DFT results

formula, space group, case, theory, remark, "formation energy relative to that of B's most stable site (extreme Si-rich limit, where a native defect costs no energy) [eV]"
MoSi2, I4/mmm, B interstitial defect (B_i), RPBE, not checked against measurements; may not be converged with the cell's size, 0.55